{"compound": "amorphous InGaZnO4", "system": "Ga atom (bonded to 5 O at 1.88 to 2.04 Å), quenched structure 7, no defects", "method": "r2SCAN with semicore states", "remark": "such values missed their lab check; a learned potential made the glass", "nuclear quadrupole coupling constant C_Q of ⁷¹Ga [MHz]": -16.8}